Simulation summary

- beta-Si3N4, interstitial silver atom (Ag_i), charge -2, spin 1/2, about Cs symmetry, nucleus: Si with 4 N at 1.80 to 1.92 Å and 1 Si at 2.37 Å, with the most spin, mean of 2 alike: DFT-HSE06 (remark: this charge is never the stable one; the isotropic part lacks core polarization) ²⁹Si isotropic hyperfine coupling constant -148 MHz, ²⁹Si anisotropic HFCC A_aniso (A∥ = A_iso + 2A_aniso) -22.5 MHz
- the reaction CH3CHCH* → CH3CCH* + H* on Ir(100): r2SCAN+rVV10//rev-vdW-DF2 (remark: not checked against measurements) reaction energy relative to isolated adsorbed species, without coadsorbate interactions -1.04 eV
- formation of CoH(PF3)3* and PF3* from CoH(PF3)4* on the Co/Si-terminated (100) facet of CoSi already carrying 15.4 Si adatoms per nm², 1.56 nm² cell: optB88-vdW//rev-vdW-DF2 (remark: this method puts whole depositions too far uphill; the layer is metastable) reaction energy relative to isolated adsorbed species, without coadsorbate interactions -0.50 eV
- amorphous 2:1:3 indium-gallium-zinc oxide, O atom (bonded to 2 In and 1 Zn at 1.92 to 2.04 Å), defect-free, quenched sample 7: DFT-r2SCAN (remark: such values missed their lab check; a learned potential made the glass) NQCC C_Q for ¹⁷O 5.27 MHz, asymmetry parameter η of the electric field gradient tensor 0.68
- free-standing fluorite-type CeO2 (Fm-3m) nanosheet with (110) faces and 8 cation layers, with 2 NH3 taken up on each face per 42 Å² cell: r2SCAN+rVV10 (remark: not checked against measurements; sensitive to the arrangement of H) abs(E_vac(top face) − E_vac(bottom face)) 0.01 eV, shift in bulk-based ionization potential from the bare-slab value (averaged over both surfaces) -1.05 eV
- hexagonal Ta2AlC (P63/mmc), substitutional cadmium on the carbon site (CdC): optB86b-vdW on r2SCAN geometries (remark: not checked against measurements) defect formation energy of dissolved Cd, carbon chemical potential from diamond, Cd from its bulk 9.10 eV
- TiO2(101) (anatase, clean surface), surface Ti atom (bonded to 5 O, and to F of the adsorbate; 0.4 Å below the adsorbate-free surface's top heavy atom; one of 2 alike) beside reacted XeF2 (split into Xe (with no bond to the surface) and 2 × F (on Ti)), coverage 0.86 per nm²: HSE06 ΔSCF on r2SCAN+rVV10 geometries (remark: its lab check passed, but had no case like this; other products may be lower; less sure, as electrons probably drifted into a level that the hole pulls down; less sure for a transition metal in a compound) Ti 2p3/2 chemical shift referenced to the substrate's own Ti 2p3/2 line 0.06 eV
- amorphous gallium-zinc oxide (2:1 Ga:Zn), O atom (bonded to 2 Ga and 1 Zn; 3.18 Å from the defect) at an O vacancy (charge 0; the missing O was bonded to 2 Ga and 1 Zn; nearest metals Ga at 1.5 Å, Ga at 1.7 Å, Zn at 2.6 Å, Zn at 3.2 Å and Ga at 3.6 Å): LAK on r2SCAN geometries (remark: such values missed their lab check; a learned potential made the glass; the sign means little, as η is near 1) NQCC C_Q for ¹⁷O -4.53 MHz
- bilayer WSi2N4 in the parallel AbBcBbA BcCaCcB configuration, under a vertical pressure of 2 GPa, sites lettered from the bottom, anions in capitals: optB86b-vdW (remark: not checked against measurements) van der Waals gap (distance between facing atomic planes) 2.827 Å, ΔV (top vacuum − bottom vacuum) 206.3 mV, interlayer shear mode frequency in the rigid-layer approximation 18.9 cm-1, layer-breathing mode (LBM) frequency for rigid layers 36.0 cm-1, average electrostatic potential at the top-layer atoms relative to the bottom-layer atoms 201.3 mV
- silanol-terminated SiO2 (α-cristobalite, (101) face) with 4.9 single ≡Si–OH sites per nm², O atom (in C10H10O3Y; bonded to O and C; one of 2 alike) of the adsorbed product of the step O-Y(C5H5)2* + O3 → O-Y(C5H5)(C5H5O3)* (earlier: YCp3 binds at O-H and loses Cp as CpH), coverage 0.61 per nm²: r2SCAN ΔSCF on r2SCAN+rVV10 geometries (remark: not checked against measurements; the product may have lower forms) O 1s core-level shift in the initial-state approximation (referenced to O bonded to O in gas-phase O3) -1.12 eV
- clean Ru(0001) surface after addition of 5.3 O/nm², recoil ejection of Ru from the surface, kick along the outward normal to the Ru atom, which has 9 Ru-Ru and 2 Ru-O bonds to the surface and lies 1.21 Å below the highest atom, 0.76 nm² cell at 0 K, one trajectory after a recoil of 11.19 eV: r2SCAN molecular dynamics restoring force on the ruthenium atom at t = 111.2 fs 2.44 eV/Å, restoring force on the ruthenium atom at t = 144.2 fs 0.98 eV/Å, restoring force on the ruthenium atom at t = 186.2 fs 0.38 eV/Å
- amorphous InGaZnO4 generated with a cooling rate of 270 K/ps, In atom (with a share of the trapped electrons; neighbours O at 2.16, 2.22, 2.23 and 2.34 Å; nearest metal Zn at 2.61 Å; 1.88 Å from the defect) at an O vacancy with one H 3.6 Å away (charge -1; as H on metal; the missing O was bonded to 2 In and 1 Ga; the metals nearest to the vacant site are Zn at 1.5 Å, In at 1.9 Å, Zn at 2.1 Å, Zn at 2.6 Å and Ga at 3.0 Å): LAK on r2SCAN geometries (remark: such values missed their lab check, which had only other elements; a learned potential made the glass; metals trap two of the electrons, and in HSE06 such forms are almost never as stable as charge +1; includes a lasting rearrangement of the glass) ¹¹⁵In nuclear quadrupole coupling constant (C_Q) -391 MHz, asymmetry parameter η of the electric field gradient tensor 0.47
- amorphous 1:1:4 indium-gallium-zinc oxide, O atom (neighbours Zn at 1.86 Å (which has 2 O), Zn at 1.94 Å (4 O), In at 2.06 Å (5 O); 3.39 Å from the defect) at an O vacancy holding one H (charge -1; as H on metal; the missing O was bonded to 1 In and 3 Zn; nearest metals Zn at 1.7 Å, Zn at 1.9 Å, Zn at 2.0 Å, In at 2.4 Å and Zn at 3.6 Å): HSE06 on r2SCAN geometries (remark: such values missed their lab check; a learned potential made the glass; it may ionize in a larger cell; metals trap two of the electrons, and in HSE06 such forms are almost never as stable as charge +1; includes a lasting rearrangement of the glass) NQCC C_Q for ¹⁷O 4.71 MHz, asymmetry parameter η of the electric field gradient tensor 0.70
- reaction CN* → C* + N* on Al/Co-terminated CoAl(110) precovered with 3.3 I per nm², 0.91 nm² cell: rev-vdW-DF2 (remark: this method missed its lab check on clean surfaces' barriers) activation energy from the adsorbed reactant 2.34 eV, transition-state energy relative to the separately adsorbed products 2.06 eV, ΔETS relative to the clean surface (gas-phase reference for both) 0.21 eV
- hydroxylated (-111) surface of monoclinic HfO2 with 2.3 terminal and 2.3 bridging OH groups per nm², O atom (bonded to C, and to Hf of the surface) of intact adsorbed HCHO, coverage 0.76 per nm²: r2SCAN ΔSCF on r2SCAN+rVV10 geometries (remark: not checked against measurements; a bond of the surface opens) ΔBE(O 1s) vs. O bonded to C in HCHO(g) -3.63 eV, ΔBE_initial(O 1s) vs. O bonded to C in HCHO(g) -1.11 eV, final-state relaxation contribution to the O 1s chemical shift from oxygen bonded to carbon in the free HCHO molecule -2.52 eV
- amorphous In-Ga oxide (In:Ga = 1:2), In atom (bonded to 5 O; 2.97 Å from the defect) at an O vacancy holding two H (charge +2; as one H on metal and a hydroxyl; the missing O was bonded to 2 In and 1 Ga; nearest metals Ga at 1.9 Å, In at 2.3 Å, In at 2.4 Å, In at 3.4 Å and Ga at 3.5 Å): HSE06 on r2SCAN geometries (remark: such values missed their lab check, which had only other elements; a learned potential made the glass; includes a lasting rearrangement of the glass) ¹¹⁵In nuclear quadrupole coupling constant (C_Q) 303 MHz
- the reaction HfI4* + SiCl3* → HfI3* + SiCl3I* on Si-terminated HfSi(210) (axes b < c < a): optB88-vdW//rev-vdW-DF2 (remark: this method puts whole depositions too far uphill; an adsorbate has partly split) reaction energy relative to isolated adsorbed species, without coadsorbate interactions 0.99 eV
- aqueous HCl etching of the Hf–O bond of Hf(OH)3-OTi(OH)3 (cluster model of doped/mixed HfO2), 3 further explicit waters, etchant at 1 mol/L, its parts already together, a path on which the metal first binds the new group: r2SCAN-D4/SMD//B3LYP-D4 (remark: this method missed its lab check; the metal has fewer neighbors than in many solids, so may react far more easily than its film; the metal may hold too few waters; ωB97M-V's barriers on metals are below measured ones; forms with a further bridge, which can be much lower, were left out) Gibbs free energy barrier at 25 °C (largest rise from the reactants or any preceding minimum) 64.8 kJ mol⁻¹, base-10 logarithm of the per-bond Eyring rate in s⁻¹ at 25 °C and a pre-associated etchant concentration of 1 mol L⁻¹ 1.4
- elementary step Mo((CH3)3CN)2(N(CH3)2)2(ads) → Mo((CH3)3CN)2(CH3NCH2)(N(CH3)2)(ads) + H(ads) on CN-precovered Mo(110) (4.6 CN nm⁻²), 1.75 nm² cell: harmonic transition-state theory on rev-vdW-DF2 (remark: this method missed its lab check on clean surfaces' barriers; the surface itself rearranges; the layer rearranges into a higher form than its reference, and a lower one may exist) decadic logarithm of the forward rate coefficient in s⁻¹ at 200 °C 8.5, decadic logarithm of the forward rate coefficient in s⁻¹ at 300 °C 9.4, decadic logarithm of the forward rate coefficient in s⁻¹ at 400 °C 10.0, log10 of the reactive uptake coefficient at 300 °C, excluding site blocking by the layer 0.0
- tetragonal (P42/nmc) ZrO2 with C on 3.12% of the anion sites and compensating vacancies on 3.12% of the O sites, stress-free, Zr32C2O60 cell: DFT-PBEsol (remark: not checked against measurements) direction-averaged optical permittivity 5.91
- clean m-ZrO2(001), surface Zr atom (bonded to 6 O, and to S of the adsorbate; 1.1 Å below the adsorbate-free surface's top heavy atom) beside reacted EtSH (split into C2H5S (on Zr) and H (on O)), coverage 0.93 per nm²: r2SCAN on r2SCAN+rVV10 geometries (remark: the surface is metastable, as it has a lower form; other products may be lower) ground-state partial charge on Zr from Bader analysis 2.59 e, Bader charge of Zr with the core hole (hole charge included) 2.57 e
- amorphous indium-zinc oxide (1:5 In:Zn), O atom (bonded to 4 Zn; 3.02 Å from the defect) at interstitial H (charge +1; as a hydroxyl; nearest metals Zn at 2.3 Å, Zn at 2.4 Å, Zn at 2.6 Å, Zn at 2.7 Å and Zn at 2.8 Å): HSE06 on r2SCAN geometries (remark: such values missed their lab check; a learned potential made the glass; includes a lasting rearrangement of the glass; the sign means little, as η is near 1) NQCC C_Q for ¹⁷O -3.45 MHz
- tetragonal CuAl2 (I4/mcm), freestanding (100) thin film (t = 0.8 nm), 8 atomic layers, both faces Al-terminated and cut 1.09 Å above the next Al layer, with 3.5 H atoms/nm² adsorbed in an ordered layer on the top face, 300 K, current along [001]: PBEsol on rescaled r2SCAN geometries (remark: not checked against measurements) ballistic conductance per unit width for a Fermi level shift of -0.2 eV 7.75 G₀/nm, ballistic conductance per unit width for a Fermi level shift of -0.1 eV 7.84 G₀/nm, ballistic conductance per unit width for a Fermi level shift of +0.1 eV 7.18 G₀/nm, ballistic conductance per unit width for a Fermi level shift of +0.2 eV 7.47 G₀/nm
- interstitial H in amorphous In-Si oxide (In:Si = 14:1), charge +1, as a hydroxyl whose O is bonded to In at 2.23 Å, In at 2.26 Å, In at 2.29 Å, with the next O 2.1 Å from H: DFT-r2SCAN (remark: a learned potential made the glass; this method's wavenumbers just missed their lab check) ω(O-H), harmonic stretch 3563 cm-1, oxygen–hydrogen bond length 0.975 Å, Bader charge on H 0.58 e